DFT results

SevenNet-0 (machine-learned potential) run on orthorhombic LuAgOS (space group Cmme) finished: frequency of the lowest Γ-point optical mode (negative values denote imaginary frequencies) = -28.47 1/cm
GGA-PBEsol run on trigonal AgGaPH (space group P3m1) finished: average volume per atom = 15 Å3/atom
evGW@r2SCAN run on tetragonal scandium aluminum nitride (ScAl5N6) (space group P-4m2), (110) biaxial strain, ε = -1.6% (remark: doubtful: the result may have an error that comes from the set-up or the analysis) finished: computed bandgap = 4.4 eV
PBEsol+DMFT run on LiCo2P2 (space group I4/mmm), on the lattice of MgCo2P2 finished: long-time d-shell moment in the paramagnet (maximum over sites) = 0.156 μ_B, highest instantaneous on-site magnetic moment of the d electrons = 1.369 μ_B, quasi-particle mass in units of the bare band mass = 1.309
GGA-PBEsol run on triclinic ordered Al0.5Ga1.5S3 (space group P1) (remark: doubtful) finished: harmonic mean of the directional hole effective masses = 0.786 m_e
SevenNet-0 (machine-learned potential) run on Ni3In2Ge (space group P6/mmm), on the lattice of Ni3In2Sn finished: frequency of the lowest Γ-point optical mode (negative values denote imaginary frequencies) = -53.85 1/cm
r2SCAN+D3(BJ)-ATM run on hexagonal cesium scandium sulfide (CsScS2) (space group P6_3/mmc), pressurized to 6 GPa finished: average volume per atom = 23 Å3/atom
r²SCAN run on tetragonal nickel arsenide (Ni2As) (space group P4/nmm) finished: E_f = -0.2 eV atom⁻¹
WC run on tetragonal intermetallic Mn3Pt2 (space group P4/mmm), +2% strain applied along the [100] axis (remark: not the ground state; doubtful) finished: electronic DOS in a window of about ±0.2 eV centered on the Fermi energy = 0.689 states/eV per atom, spin polarization around the Fermi energy = 10.64 %, highest spin moment of any atom = 3.872 μ_B
r²SCAN run on CdHgSTe (space group R3m) (remark: without LO-TO splitting) finished: highest phonon wavenumber at q = 0 (without LO–TO splitting) = 282 1/cm
mTASK run on monoclinic strontium magnesium oxide (SrMg4O5) (space group C2/m) finished: conduction-band effective mass = 0.45 m_e
PET-MAD-S 1.6 (machine-learned potential) run on rhombohedral Li5HF4 (space group R-3m) finished: frequency of the lowest Γ-point optical mode (negative values denote imaginary frequencies) = 110.9 1/cm